Computed values

1. Pca2_1 ZrO₂ (001) slab in vacuum (2 cation layers), polar axis [001], 2 H₂O added to each side of the 27 Å² surface cell, positive and negative refer to the as-cut polarization: r2SCAN+rVV10 (remark: not checked against measurements; the film left that phase as it relaxed, and what it became depends on the search) average bond length d_avg of O coordinated to 3 metal atoms at the surface with negative polarization charge 2.10 Å, average partial charge (Bader) of O with cation coordination number 3 at the negative polar surface -1.31 e, average M–OH distance for OH bridging 2 metal centers on the P− side 2.21 Å, mean Bader charge on OH bonded to 2 cations at the negative polar face -0.70 e